Computed values

We ran HSE on interstitial H in Cu6SnWSe8 (F-43m, cubic) and found that its ε(+1/-1) − Ev is 0.90 eV and its Ec − ε(+1/-1) is 0.15 eV.

When Li on Zn's site in Zn2SeS (R3m) (site 3a at 0 0 0.49) is calculated with HSE, the ε(0/-1) − Ev is 0.10 eV and the Ec − ε(0/-1) is 2.51 eV.